HSE03 gives the (101) face of Ir8Pt [I4/mmm, tetragonal] (13.9 Å film) a WF of 5.28 eV.
HSE06 gives the (010) surface of W3Mo2Ni [Amm2] (4.8 Å film) a WF of 4.20 eV.
r²SCAN predicts that a (110)-oriented film of TiFe2Rh (about 8 Å thick, with Co for the outermost Fe) (remark: doubtful) has a WF of 4.36 eV.
HSE06 gives a (11-20)-oriented film of Zr3O (about 11 Å thick) a WF of 3.30 eV.
GGA-PBEsol gives the (0001) face of Fe2Al [P-3m1, trigonal] (7.6 Å film) a WF of 4.00 eV.
BLYP gives the (10-10) face of La3CoAl3Si2 [P-62m, hexagonal] (18.4 Å film) a WF of 2.38 eV.
GGA-PBEsol predicts that the (0001) face of AgIn12Bi6 [R-3, rhombohedral] (9.2 Å film) has a WF of 3.92 eV.
r²SCAN predicts that the (110) face of Ca2Pd2Au3 [C2/m, monoclinic] (12.0 Å film) has a WF of 3.23 eV.
r²SCAN gives the (100) surface of Mn5Ge [Cmmm] (7.4 Å film) (remark: doubtful) a WF of 4.58 eV.
rMS-RPBEl predicts that a free-standing 2D crystal of V2CS2 [P-3m1, trigonal] (1 layer) has a WF of 5.32 eV.
SG4 predicts that the (100) face of Zr2IrZn [P2_1/m, monoclinic] (10.1 Å film) has a WF of 4.12 eV.
GGA-PBEsol predicts that the (110) face of Ir4PtAl5 [P4/mmm, tetragonal] (4.1 Å film) has a WF of 5.08 eV.
HSEsol gives the (101) surface of Ca5Ag4Zn [P4/mmm] (14.3 Å film) a WF of 3.25 eV.
rVV10 gives a sheet of WOF3 [Cmcm] (1 layer) a WF of 5.83 eV.
r2SCAN+SOC gives a substitutional Ir impurity at the Nb site in a sheet of PdNb2Te6 (1 in 6) (remark: doubtful) a WF of 4.70 eV.
GGA-PBEsol gives the (001) face of CoAl12 [Im-3, cubic] (3.7 Å film) a WF of 4.08 eV.
r²SCAN gives the (010) surface of Rh2CoCu2Al5 [Amm2] (4.2 Å film) (remark: doubtful) a WF of 4.78 eV.
HSEsol+SOC gives the (100) surface of ScPtAg [P4/nmm] (8.7 Å film) a WF of 3.83 eV.
GGA-PBEsol gives the (11-20) face of NbCrGaC [P6_3mc, hexagonal] (6.0 Å film) a WF of 3.80 eV.
SOGGA predicts that the (100) face of Ti2IrGe2 [P4/mnc, tetragonal] (12.8 Å film) has a WF of 3.94 eV.
GGA-PBEsol predicts that the (110) face of Ag2Cu3 [P4/mmm, tetragonal] (7.9 Å film) has a WF of 4.52 eV.
r2SCAN+SOC predicts that the (110) surface of MgPtIn [F-43m] (11.1 Å film) has a WF of 4.06 eV.
GGA-PBEsol gives the (010) face of Zr8N2O [C2/m, monoclinic] (7.6 Å film) a WF of 3.05 eV.
r²SCAN predicts that the (100) surface of CaMgIn [P4/nmm] (13.4 Å film) has a WF of 3.26 eV.